According to PET-OMAD-S (machine-learned potential), tetragonal VLaO4 (I4_1/amd, tetragonal) has a Hill-averaged shear modulus GH of 30.03 GPa, a Hill-averaged Young's modulus of 77.24 GPa, a single-crystal elastic constant C11 of 104.0 GPa, a single-crystal elastic constant C12 of 4.02 GPa, a single-crystal elastic constant C13 of 44.31 GPa and a single-crystal elastic constant C33 of 208.0 GPa.
At the MACE-MPA-0 (machine-learned potential) level, AgAlSnTe4 (I-4) shows a Hill-averaged shear modulus GH of 12.71 GPa, a Hill-averaged Young's modulus of 32.58 GPa, a single-crystal elastic constant C11 of 33.86 GPa, a single-crystal elastic constant C12 of 17.39 GPa, a single-crystal elastic constant C13 of 21.39 GPa and a single-crystal elastic constant C33 of 37.66 GPa.
At the HSE06 hybrid DFT level, trigonal AlB3P2As2 (P3m1, trigonal) shows a Hill-averaged shear modulus GH of 93.14 GPa, a Hill-averaged Young's modulus of 223.7 GPa, a single-crystal elastic constant C11 of 247.8 GPa, a single-crystal elastic constant C12 of 58.10 GPa, a single-crystal elastic constant C13 of 40.22 GPa and a single-crystal elastic constant C33 of 358.8 GPa.
At the PET-OMAD-S (machine-learned potential) level, monoclinic VWGeSi3 (Cm, monoclinic) shows a Hill-averaged shear modulus GH of 146.8 GPa, a Hill-averaged Young's modulus of 349.0 GPa, a polycrystalline Poisson's ratio ν (Hill average) of 0.189, an isotropic aggregate VP of 6.867 km s⁻¹, a S-wave velocity of the polycrystalline material of 4.254 km s⁻¹ and a Debye temperature from elastic constants of 588.5 K.
At the DFT (PBEsol) level, trigonal Ga3In3As4Sb2 (P3m1, trigonal) shows a Hill-averaged shear modulus GH of 28.23 GPa, a Hill-averaged Young's modulus of 72.23 GPa, a single-crystal elastic constant C11 of 95.60 GPa, a single-crystal elastic constant C12 of 35.30 GPa, a single-crystal elastic constant C13 of 29.98 GPa and a single-crystal elastic constant C33 of 110.1 GPa.
According to PET-OMAD-S (machine-learned potential), cubic InBa3O (Pm-3m, cubic) has a Hill-averaged shear modulus GH of 15.69 GPa, a Hill-averaged Young's modulus of 40.65 GPa, a single-crystal elastic constant C11 of 49.65 GPa, a single-crystal elastic constant C12 of 24.82 GPa, a single-crystal elastic constant C44 of 18.35 GPa and a polycrystalline Poisson's ratio ν (Hill average) of 0.295.
According to SevenNet-0 (machine-learned potential), rhombohedral SrCO3 (R3m, rhombohedral) has a Hill-averaged shear modulus GH of 27.30 GPa, a Hill-averaged Young's modulus of 68.97 GPa, a single-crystal elastic constant C11 of 125.4 GPa, a single-crystal elastic constant C12 of 39.81 GPa, a single-crystal elastic constant C13 of 25.56 GPa and a single-crystal elastic constant C33 of 51.12 GPa. When SrCO3 (strontianite (aragonite type), Pnma) is measured, the shear modulus is 32 GPa (single crystal, 298 K, aggregate from single-crystal stiffnesses, Brillouin spectroscopy).
At the PET-MAD-S 1.6 (machine-learned potential) level, Ga3Al3P2As4 (P3m1) shows a Hill-averaged shear modulus GH of 43.07 GPa, a Hill-averaged Young's modulus of 107.5 GPa, a single-crystal elastic constant C11 of 134.1 GPa, a single-crystal elastic constant C12 of 47.26 GPa, a single-crystal elastic constant C13 of 29.66 GPa and a single-crystal elastic constant C33 of 157.3 GPa.
At the PET-OMAD-S (machine-learned potential) level, cubic TiS2 shows a Hill-averaged shear modulus GH of 28.49 GPa, a Hill-averaged Young's modulus of 71.65 GPa, a single-crystal elastic constant C11 of 76.18 GPa, a single-crystal elastic constant C12 of 35.72 GPa, a single-crystal elastic constant C44 of 35.85 GPa and a polycrystalline Poisson's ratio ν (Hill average) of 0.257.
At the SevenNet-l3i5 (machine-learned potential) level, hexagonal GaCuS2 (P6_3/mmc, hexagonal) shows a Hill-averaged shear modulus GH of 17.18 GPa, a Hill-averaged Young's modulus of 47.45 GPa, a single-crystal elastic constant C11 of 75.64 GPa, a single-crystal elastic constant C12 of 37.49 GPa, a single-crystal elastic constant C13 of 46.49 GPa and a single-crystal elastic constant C33 of 277.5 GPa.
At the PET-OMAD-S (machine-learned potential) level, rhombohedral AlSc2LuN4 (R3m, rhombohedral) shows a Hill-averaged shear modulus GH of 140.2 GPa, a Hill-averaged Young's modulus of 338.4 GPa, a single-crystal elastic constant C11 of 403.1 GPa, a single-crystal elastic constant C12 of 105.3 GPa, a single-crystal elastic constant C13 of 78.98 GPa and a single-crystal elastic constant C33 of 402.3 GPa.
According to PET-OMat-S (machine-learned potential), cubic PtNiNb6 (Pm-3, cubic) has a Hill-averaged shear modulus GH of 81.00 GPa, a Hill-averaged Young's modulus of 212.0 GPa, a single-crystal elastic constant C11 of 348.5 GPa, a single-crystal elastic constant C12 of 102.8 GPa, a single-crystal elastic constant C44 of 60.91 GPa and a polycrystalline Poisson's ratio ν (Hill average) of 0.309.